| Crystal | Space group | Functional | Enthalpy of formation [eV atom⁻¹] |
|---|---|---|---|
| As2MnO6 | #162 | DFT-r2SCAN | -1.5 |